Calculated properties

## TiZn2Sb (space group P4/mmm)
DFT-HSE06 results
remark: doubtful
mean Fermi velocity: 5.866 10⁵ m/s

## Cu2ZnSnS4 (space group I-4), +3% uniaxial strain along [001]
SevenNet-l3i5 (machine-learned potential) results
energy relative to the unstrained cell: 2.265 meV/atom
uniaxial stress, positive in tension: 1.221 GPa

## HgSnCl6 (space group R-3, rhombohedral)
DFT (LDA) results
remark: without LO-TO splitting
highest zone-center phonon frequency: 297 cm-1

## Ca2Al2Se5 (space group Ima2, orthorhombic)
r2SCAN+D4 results
mean electron effective mass: 0.41 m_e

## Pt7Au (space group Fm-3m)
PBEsol+SOC results
remark: doubtful
density of states within about 0.2 eV of the Fermi level: 1.340 states/eV per atom

## GaIn2P3 (space group Imm2, orthorhombic)
PET-MAD-S 1.6 (machine-learned potential) results
elastic Debye temperature: 326.4 K

## LaPdInGa2 (space group F222, orthorhombic)
DFT-r2SCAN results
lattice constant a: 6.142 Å
lattice constant b: 6.153 Å
lattice constant c: 11.14 Å
density: 7.883 g/cm³
mean distance to the nearest neighbour: 2.721 Å
mean distance from Pd to its 4 nearest neighbours: 2.666 Å

## ordered Sn0.4Ge0.6S0.4Se0.6 (space group R3m, rhombohedral)
MACE-MPA-0 (machine-learned potential) results
remark: doubtful: the cell is unstable against strain in DFT
elastic constant C44: 15.84 GPa
Poisson's ratio (Hill average): 0.304
longitudinal speed of sound in a polycrystal: 2.971 km/s
transverse speed of sound in a polycrystal: 1.577 km/s
elastic Debye temperature: 180.6 K